We ran DFT (PBEsol) on Hg3BeS4 [P-43m, no. 215] and found that its hole conductivity effective mass (directional harmonic mean) is 0.870 m₀, its shear modulus (VRH average) is 22.96 GPa, its VRH Young's modulus is 61.91 GPa, its elastic tensor component C11 is 86.47 GPa, its elastic tensor component C12 is 58.86 GPa and its elastic tensor component C44 is 32.27 GPa.
When AlBiS3 [P21/m, no. 11] is calculated with r2SCAN meta-GGA, the hole conductivity effective mass (directional harmonic mean) is 0.511 m₀.